Simulation summary

| formula | space group | theory | ratio of the highest to the lowest resistivity by direction | phonon-limited resistivity at 300 K along the best direction [μΩ cm] | resistivity at 300 K of a square wire 8 nm wide [μΩ cm] |
|---|---|---|---|---|---|
| Ti2AlSi3 | Amm2, #38 | GGA-PBEsol | 2.56 | 13.09 | 29.4 |